DFT results

HSE gives neutral v_C (site 3 of 6) in GeSiC3 (Cm) (cell size N_atoms = 30) an electronic DOS in a window of about ±0.4 eV centered on the Fermi energy of 0.087 states/eV per atom.
DFT-LDA predicts that Hf4O2N3 (Cm) has an electronic DOS in a window of about ±0.4 eV centered on the Fermi energy of 0.219 states/eV per atom.
GGA-PBEsol gives Cl_B (9-fold site) in Pd5Ba2B4 (C2/m) (1 of 12 replaced) an electronic DOS in a window of about ±0.4 eV centered on the Fermi energy of 0.288 states/eV per atom.
GGA-PBEsol gives Ti substituting for Sc (site 1 of 3) in Sc3Zr (C2/m) (1 in 24) an electronic DOS in a window of about ±0.4 eV centered on the Fermi energy of 1.462 states/eV per atom.